Simulation summary

Formula; Space group; System; Method; Remark; Result
Ce3CoAlS7; P63; -; MGGAC; -; "electronic DOS in a window of about ±0.4 eV centered on the Fermi energy 0.411 states/eV per atom; spin polarization near E_F 72.41 %; highest spin moment of any atom 2.238 μ_B"
Mo3W4Ta4; C2/m; (110) surface, 8.9 Å film; HSE; -; electronic DOS in a window of about ±0.2 eV centered on the Fermi energy 0.624 states/eV per atom
MgCa4; I4/m; (110) surface, 20.3 Å film; rev-vdW-DF2; -; electronic DOS in a window of about ±0.2 eV centered on the Fermi energy 1.363 states/eV per atom
AlSc3Te6; R-3; -; SCAN+rVV10; -; atomic volume 28.7 Å3/atom
AgNiSrGe; P4/nmm; (100) surface, 7.9 Å film; GGA-PBEsol; -; "nearest-neighbor distance averaged over all atoms 2.579 Å; film thickness measured between the outermost atomic centers 5.976 Å; shortest interatomic distance 2.288 Å"
Ru4FeGa5; P4/mmm; (101) surface, 11.7 Å film; r²SCAN; doubtful; electron work function 4.06 eV
Ti2NiAl3; -; (10-10) film, about 9 Å thick (on the ordered crystal's own axes); HSE12; -; "electronic DOS in a window of about ±0.2 eV centered on the Fermi energy 0.259 states/eV per atom; spin polarization near E_F -34.85 %; highest spin moment of any atom 1.208 μ_B"
ordered LuMo0.5W0.5N3; R3; -; DFT-LDA; doubtful: it includes the strain energy of another functional's geometry; energy of mixing ΔE_mix (reference states: LuWN3 and LuMoN3, both in space group R3c) 2.126 meV atom⁻¹
LiRuO3; R-3c; (11-20) surface, 5.1 Å film; MACE-MPA-0 (machine-learned potential); -; surface formation energy 0.93 J m⁻²
In3CuAs2Te2; P-4m2; manganese on the copper site, 1 in 4; r²SCAN; doubtful; energy of substitution -0.35 eV
AuAg; Imma; (001) surface, 16.2 Å film; r²SCAN; -; electron work function 4.61 eV
AlWO4; Cmmm; rhenium on the tungsten site, 1 in 4; r²SCAN; -; "cell parameter a 6.317 Å; unit-cell edge length b 6.644 Å; unit-cell parameter c 2.831 Å; average nearest-neighbor distance at the 6-coordinate dopant site 1.971 Å; ΔV_atom/V_atom 0.021 %"